First-principles data

h-BN (P6_3/mmc), complex formed by C at the B position and a H interstitial (C_B–H_i), at the measured lattice, charge +1, spin 1/2, about C3v symmetry, nucleus: B with 3 N at 1.44 to 1.46 Å, 4.59 Å from the atom with the most spin, mean of 3 alike
functional: DD-PBE0 on HSE06 geometries
remark: this charge is never the stable one
¹¹B isotropic HFCC: -1.50 MHz
¹¹B anisotropic hyperfine constant b (A∥ = a + 2b): 0.36 MHz
e²qQ/h for ¹¹B: 3.73 MHz
site spin magnetisation (Voronoi-cell integration): 0.000 electrons